Calculated properties

Compound, Symmetry, System, Method, Remark, ΔE_sub [eV]
CN₂Ti₃, "P3̄m1, No. 164", "O_N, 1 in 8", SevenNet-l3i5 (machine-learned potential), -, -1.53
NbSi₂, "P3₁12, No. 151", "Ta_Nb, 1 in 9", PET-OMAD-S (machine-learned potential), -, 0.23
S₄SbV, "P6̄m2, No. 187", "Pb_Sb, 1 in 4", MACE-MPA-0 (machine-learned potential), doubtful: it includes the strain energy of another functional's geometry, 0.89
Ga3Al2P3As2, Cm, "Si substituting for As (next to 3 Al and 1 Ga), 1 in 6", PET-MAD-S 1.6 (machine-learned potential), -, 1.98
LiCd5O3F5, R3m, "In substituting for Cd (next to 1 F and 3 O), 1 in 10", DFT-PBEsol, -, -0.95
Pb2AlTaO6, P4/mmm, "W substituting for Ta, 1 in 4", DFT-PBE, doubtful, 3.16
Pt₃Si₄Ti, "Pm, No. 6", "Ge_Si (site 2 of 4), 1 in 16", DFT-r2SCAN, -, 0.29
CaLiP, "P31m, No. 157", "Zn_Li, 1 in 9", AM05, doubtful: it includes the strain energy of another functional's geometry, 1.64